Crystal, Symmetry, Case, Functional, Remark, Result
alpha-Al₂O₃, R3̄c, "Si_Al center, spin magnetic moments of 1 and 0 μB in charge states 0 and -1, respectively, metastable in charge state -1", HISS + one-dimensional multiphonon theory with HSE06 coupling, "one charge is never the lowest (negative U); near or past the s-wave limit, so it only shows fast capture; such values missed their lab check badly, and real capture can be far faster", "direct nonradiative multiphonon electron capture cross section at T = 300 K, initial charge state 0 1.4e-13 cm²"
4H-SiC, P63mc, "Cl on C's site next to interstitial C, on the hexagonal site of C, net spin 1 μB at charge 0 and 0 μB at charge -1", HISS + one-dimensional multiphonon theory with HSE06 coupling, "it has rearranged away from the named sites; such values missed their lab check badly, and real capture can be far faster", "direct nonradiative multiphonon electron capture cross section at T = 300 K, initial charge state 0 1.8e-14 cm²"
wurtzite GaN, P63mc, "Al on Ga's site next to Li on Ga's site, net spin 3 μB at charge +1 and 2 μB at charge 0", DD-r²SCAN + one-dimensional multiphonon theory with HSE06 coupling, "the same atoms are lower as another defect; the spin is unsure; the carrier changes its orbital on the way; from an extrapolated curve; such values missed their lab check badly, and real capture can be far faster", direct MPE hole capture cross section at 300 K (initial charge 0) 6.8e-15 cm²